Calculated properties

With LAK on r2SCAN geometries, we obtain for an O atom (of a hydroxyl; neighbours Ga at 1.94 Å (which has 4 O), In at 2.29 Å (5 O), In at 2.59 Å (6 O); H at 0.976 Å; 0.98 Å from the defect) at an O vacancy holding two H (charge +2; as one H on metal and a hydroxyl; the missing O was bonded to 2 In, 1 Ga and 1 Zn; nearest metals Ga at 1.9 Å, Zn at 2.1 Å, In at 2.3 Å, In at 2.5 Å and Zn at 3.3 Å) in InGaZnO₄ (amorphous, quench rate = 3 K/ps) (remark: such values missed their lab check; a learned potential made the glass; the sign means little, as η is near 1) a quadrupole coupling C_Q of ¹⁷O of -5.88 MHz and a field-gradient asymmetry η of 0.79.